HISS run on ordered CoNiGe0.5Si1.5 (space group Fmm2), (110) surface, 8.8 Å thick film finished: net magnetic moment = 0.3 μB per atom
r2SCAN meta-GGA run on CoMnS3 (space group P21/m), (100) surface, 22.6 Å film finished: net magnetic moment = 0.8 μB per atom
HSE03 run on NbFeGe (space group Pnma), (001) surface, 10.5 Å thick film finished: net magnetic moment = 1.0 μB per atom
DFT (PBEsol) run on C14 Laves phase GdOs2, (10-10) surface, 13.7 Å thick film finished: net magnetic moment = 2.3 μB per atom